crystal; symmetry; functional; result; measured
YI3 (yttrium triiodide); R-3; r²SCAN+rVV10; energy of formation -1.62 eV per atom; formation enthalpy -143.2 kcal/mol (298 K)
Ni3S2 (trinickel disulphide); R32; r2SCAN; "resistivity at 300 K (a) 18 μΩ cm; resistivity at 300 K (c) 19 μΩ cm"; -